## gaseous GeF2(OH), name: difluoro(hydroxo)germanium
ωB97X-D3(BJ) results
Hirshfeld charge on Ge: 0.58 e
least positive Hirshfeld charge at a single F center: -0.23 e
most positive fluorine Hirshfeld atomic charge: -0.22 e
OH group charge (Hirshfeld): -0.12 e
integrated spin density on the Ge atom (Hirshfeld partitioning): 0.66
Hirshfeld N_α − N_β for each F atom: 0.09

## gaseous GeCl2(NMe2)2⁻, doublet, anion of: dichlorobis(dimethylamino)germane
ωB97X-D3(BJ) results
Hirshfeld charge on Ge: 0.31 e
Hirshfeld partial charge on each chlorine atom: -0.38 e
Hirshfeld charge per dimethylamido ligand: -0.27 e
integrated spin density on the Ge atom (Hirshfeld partitioning): 0.48
Hirshfeld N_α − N_β for each Cl atom: 0.18
Hirshfeld spin population on each NMe2 ligand: 0.08

## gaseous GeH2Me⁺, singlet, cation of: dihydrido(methyl)germanium
ωB97X-D3(BJ) results
Hirshfeld charge on Ge: 0.79 e
Hirshfeld charge of each terminal hydrogen attached directly to the central germanium: 0.03 e
Hirshfeld charge on the CH₃ ligand: 0.15 e

## gaseous Ge(NH2)3⁻, singlet, anion of: triamidogermanium
ωB97X-D3(BJ) results
Hirshfeld charge on Ge: -0.06 e
Hirshfeld q(NH2) per ligand: -0.32 e

## gaseous Ge(dmamp)⁺, singlet, cation of: (1-dimethylamino-2-methyl-2-propoxo)germanium
ωB97X-D3(BJ) results
Hirshfeld charge on Ge: 0.56 e
Hirshfeld charge on the 1-dimethylamino-2-methyl-2-propoxo ligand: 0.44 e

## gaseous GeH(NMe2)2⁺, singlet, cation of: bis(dimethylamido)hydridogermanium
ωB97X-D3(BJ) results
Hirshfeld charge on Ge: 0.65 e
charge from Hirshfeld population analysis on the lone H bound to the central Ge: 0.02 e
Hirshfeld charge per dimethylamido ligand: 0.16 e

## gaseous GeCl2(OiPr), name: dichloro(isopropoxo)germanium
ωB97X-D3(BJ) results
Hirshfeld charge on Ge: 0.41 e
least positive Hirshfeld charge at a single Cl center: -0.15 e
most positive chlorine Hirshfeld atomic charge: -0.14 e
sum of Hirshfeld atomic charges over the isopropoxido ligand: -0.11 e
integrated spin density on the Ge atom (Hirshfeld partitioning): 0.58
Hirshfeld N_α − N_β for each Cl atom: 0.14

## gaseous GePhCl3, name: trichloro(phenyl)germane
ωB97X-D3(BJ) results
Hirshfeld charge on Ge: 0.42 e
Hirshfeld charge on the phenyl ligand: -0.01 e
Hirshfeld partial charge on each chlorine atom: -0.14 e

## gaseous GeH3(SiMe3), name: (trimethylsilyl)germane
ωB97X-D3(BJ) results
Hirshfeld charge on Ge: 0.14 e
Hirshfeld charge of each terminal hydrogen attached directly to the central germanium: -0.07 e
Hirshfeld charge on the trimethylsilyl ligand: 0.07 e

## gaseous GeF3⁺, singlet, cation of: trifluorogermyl radical
ωB97X-D3(BJ) results
Hirshfeld charge on Ge: 1.19 e
Hirshfeld partial charge on each fluorine atom: -0.06 e

## gaseous Ge(SMe)4⁺, doublet, cation of: tetrakis(methanethiolato)germane
ωB97X-D3(BJ) results
Hirshfeld charge on Ge: 0.32 e
least positive Hirshfeld charge on one methanethiolato ligand: 0.08 e
most positive Hirshfeld charge on one methanethiolato ligand: 0.25 e
integrated spin density on the Ge atom (Hirshfeld partitioning): 0.01
lowest Hirshfeld spin population on one methanethiolato ligand: 0.00
highest Hirshfeld spin population on one methanethiolato ligand: 0.50

## gaseous GeMe(vinyl), name: methyl(vinyl)germanium
ωB97X-D3(BJ) results
Hirshfeld charge on Ge: 0.26 e
Hirshfeld charge on the CH₃ ligand: -0.13 e
Hirshfeld group charge q(CH=CH₂): -0.13 e